First-principles data

Calculations on ScRe2 on SiGe(110) with DFT (r2SCAN) yield a specific interfacial energy of 0.31 J m⁻².
Calculations on GaAs0.4375Sb0.5625/AlAs0.9375Sb0.0625 on InP(110) with HSE06+SOC yield a band offset CBM(AlAs0.9375Sb0.0625) − CBM(GaAs0.4375Sb0.5625) of 0.212 eV, a band offset VBM(GaAs0.4375Sb0.5625) − VBM(AlAs0.9375Sb0.0625) of 0.796 eV, a computed E_g(GaAs0.4375Sb0.5625) of 0.695 eV and a computed E_g(AlAs0.9375Sb0.0625) of 1.704 eV.
Calculations on P-3m1 Sb2Te(0001) on P31c Si3N4(10-10) with r2SCAN+rVV10 (remark: this method failed a lab check: work of separation) yield a work of interfacial separation of 1.17 J m⁻².
With r2SCAN+rVV10, we obtain for Na(110) on LiTaO3(10−10) (lithium niobate structure) (remark: this method failed its lab check) a work of separation (WoS) of 0.67 J m⁻², a work of adhesion (limited to the metal's work of cohesion) of 0.53 J m⁻² and a Young's contact angle of 0 degrees.
Calculations on Sn(100) on ZrO2(100) (polar orthorhombic hafnia structure) with r2SCAN+rVV10 with HSE06 band edges yield a barrier height Φ_Bn of 1.40 eV.
With r2SCAN+rVV10, we obtain for Pm-3m Sc3InN(111) deposited on Ibam SiS2(100) a shortest interatomic distance across the interface of 1.68 Å and an interface dipole of 0.13 eV.
Calculations on the InGaP (62.5% In)/SiGe (96.875% Ge) heterojunction on GaAs(110) with HSE06+SOC (remark: this method failed a lab check: barrier for electrons) yield a band offset CBM(Si0.03125Ge0.96875) − CBM(In0.625Ga0.375P) of -0.133 eV.
Calculations on the GaSb/MgSeTe (25% Te) heterojunction on GaSb(110) with HSE06+SOC (remark: this method failed a lab check: barrier for electrons) yield a band offset CBM(MgSe0.75Te0.25) − CBM(GaSb) of 0.242 eV.
With hybrid DFT (HSE06), we obtain for In in place of Si at the interface of C54-TiSi2(010) on Si(001) (1.35×10¹⁴ per cm²) (remark: the contact is strongly strained; the reference site may not be converged; an idealized interface; the same calculation in r2SCAN failed its lab check) an energy of segregation from the silicon interior to the interface of -1.80 eV, an interface segregation energy relative to bulk C54-TiSi2 of -1.55 eV and an E_bulk(C54-TiSi2) − E_bulk(Si) of the dopant of -0.25 eV.
With r2SCAN+rVV10 with HSE06 band edges, we obtain for Au(001) on In2O3(0001) (corundum structure) a barrier height Φ_Bn of 0.65 eV.
With r2SCAN with HSE06 band edges, we obtain for the 3C-SiC(001)/ZrNi3 interface (remark: this method failed its lab check) a barrier height Φ_Bn of 0.68 eV and a barrier height Φ_Bp of 1.54 eV.
Calculations on Mg(0001) on SiC(11−20) (4H structure) with r2SCAN+rVV10 yield an interfacial distance of 1.91 Å.
Calculations on interfacial indium impurity on silicon lattice sites, NiSi2(001) on Si(001) (1.69×10¹⁴ cm⁻²) with DFT (r2SCAN) (remark: an idealized interface; this method failed its lab check) yield an energy of segregation from the silicon interior to the interface of -0.73 eV, a segregation energy from bulk NiSi2 of -0.21 eV, an impurity energy in bulk NiSi2 relative to bulk silicon of -0.53 eV and a change in n-type Schottky barrier height (doped − undoped) of -0.05 eV.
With r2SCAN+rVV10 with HSE06 band edges, we obtain for R-3m CuCrO2(1-102) covered by Fm-3m ZrO2(110) a band offset VBM(ZrO2) − VBM(CuCrO2) of -1.93 eV and a band offset CBM(ZrO2) − CBM(CuCrO2) of -0.20 eV.
Calculations on the NiSi2(111)–Sb2Te3 monolayer interface with r2SCAN+rVV10 with HSE06 band edges (remark: this method failed a lab check: a barrier's change between two contacts, against spectra) yield a barrier height Φ_Bn of -0.158 eV and a barrier height Φ_Bp of 0.892 eV.
Calculations on the KTaO3/BiGa0.25Sc0.75O3 heterojunction on SrTiO3(001) with a dielectric-dependent hybrid+SOC yield a band offset VBM(KTaO3) − VBM(BiGa0.25Sc0.75O3) of -1.142 eV, a computed E_g(KTaO3) of 3.854 eV and a computed E_g(BiGa0.25Sc0.75O3) of 3.510 eV.
With r2SCAN+rVV10, we obtain for I4_1/a SrWO4(101) deposited on P-3m1 SrZn2As2(10-11) a work of interfacial separation of 0.54 J m⁻², a shortest interatomic distance across the interface of 2.19 Å and an interface dipole of -1.91 eV.
With r2SCAN+rVV10, we obtain for Fd-3m C(100) deposited on P4/mmm TiAl(110), which rearranged (remark: this method missed its lab check) a bulk static ε_r of the film material along the surface normal of 5.79 and an optical dielectric constant of the film's bulk crystal along the film normal of 5.79.
With hybrid DFT (HSE06), we obtain for hafnium impurity on the Si site at an abrupt Si(111)/SiO2 interface (1.95×10¹⁴ cm⁻²) (remark: a nearly equal site gives another shift; energies inside the oxide are probably several eV too high; a lone dopant may differ; an idealized interface; this method failed its lab check) a total energy with the impurity replacing Si in the interior of Si minus that with it at the main interface site of 4.09 eV, an interfacial substitutional (Si site) energy offset from the main interface site of -0.05 eV and an energy at the Si site in bulk SiO2 relative to the main interface site of 0.66 eV.
With dielectric-dependent PBE0, we obtain for an a-Y0.5Zr0.5O1.27N0.32 gate dielectric on 4H-SiC (remark: a learned potential made the glass) a computed forbidden gap width of the dielectric of 4.502 eV.
With r2SCAN+rVV10, we obtain for monolayer MoSSe (S side down) on Cr(110) a work of separation without relaxation of 2.103 J m⁻², an interlayer distance of 2.05 Å, a contact work function of 4.971 eV and a change in E_vac after adding the 2D layer of -0.703 eV.
With DFT (r2SCAN), we obtain for the AlGaN2(0001)/ZrCr2 interface a specific interfacial energy of -0.36 J m⁻².
With DFT (r2SCAN), we obtain for PtSn2 on ZnO(000-1) a specific interfacial energy of 0.94 J m⁻².
Calculations on largely disordered Cd3Hf/a-HfO2, interfacial oxygen 4.5 nm⁻² with DFT (r2SCAN) (remark: a learned potential made the glass; this method failed its lab check) yield a gate electrode EWF of 4.003 eV.